{"formula": "interstitial F atom in the vicinity of the a-HfO2/a-InGaZn4O7 interface", "case": "site in a-HfO2 at 4.6 Å from interface no. 1, coordinated by 2 Hf in the +1 state and by 3 Hf in the -1 state", "xc": "HSE06", "remark": "one site in one model; a metastable level; includes a wider rearrangement of the stack; this method missed its lab check", "E(0/-1) − EV, with EV of amorphous InGaZn4O7 [eV]": 1.25, "trap depth below the conduction band of amorphous InGaZn4O7, 0/-1 transition [eV]": 1.23, "E(0/-1) − EV, with EV of amorphous HfO2 [eV]": 1.08, "trap depth below the conduction band of amorphous HfO2, 0/-1 transition [eV]": 4.47}
{"formula": "interstitial C atom in the vicinity of the a-Al2O3/a-InGaZn4O7 interface", "case": "5.7 Å into the amorphous InGaZn4O7 from interface 2, bonded to 3 O at charge +4, bonded to 1 In + 2 O at charge +2", "xc": "HISS", "remark": "one site in one model; the glass itself may hold the carrier; includes a wider rearrangement of the stack; not converged with the cell's size; an unsure charge correction; its depth differs with its charge; the same calculation in HSE06 missed its lab check", "E(+4/+2) − EV, with EV of amorphous InGaZn4O7 [eV]": 3.07}